DFT results

Formula  Space group  System  Method  Remark  Result
Ta29AsN50  Amm2  no spin  r²SCAN  -  average volume per atom 13 A^3/atom
Hf3O4(CO4)  I-42m  -  r²SCAN  -  crystal density 9.32 g cm⁻³; decomposition energy (negative if stable) 200 meV atom⁻¹; cohesive energy Ec 7.11 eV atom⁻¹
Hf8Ge3Si5O32  P-4  -  HSE06  -  calculated band-gap energy (incl. SOC) 6.48 eV
Li3Ta8Ru3Ir5Sn3Ge5  R3m  (0001) surface  r²SCAN  may be polar  specific surface energy 1.9 J/m^2
BaLa4Si3(112) surface  I4/mcm  -  r²SCAN  -  vacuum work function 2.3 eV
Co2NiSi  F-43m  (311) surface  r²SCAN  -  specific surface energy 2.1 J/m^2
ZnBe6O7  R3  -  HSE06  -  ΔHf -2.6 eV atom⁻¹
PdHf11O24  P1  -  r²SCAN  -  crystal density 9.84 g cm⁻³; decomposition energy (negative if stable) 26 meV atom⁻¹; cohesive energy Ec 7.45 eV atom⁻¹